DFT results

| formula | space group | method | density [g/cc] | average nearest-neighbor distance [Å] | a-axis length [Å] | lattice parameter c [Å] | average distance from the Zr site to its 13 nearest neighbors [Å] |
|---|---|---|---|---|---|---|---|
| Mg2Pt3Zr2 | R-3m, rhombohedral | r²SCAN | 10.12 | 2.722 | 4.653 | 21.43 | 3.054 |